optB88-vdW on rev-vdW-DF2 geometries run on pristine (10-10) face of GaN, ordered monolayer of the carboxylic acid C12H24O2 (R-COOH → RCOO* + H*, R = undecyl, H* on a surface anion), grafting density 4.06 molecules/nm², 2 per simulation cell (remark: this kind of calculation missed its lab check; such changes were mostly too negative) finished: ΔWF upon coating (vacuum-level offset, band bending not included) = -0.83 eV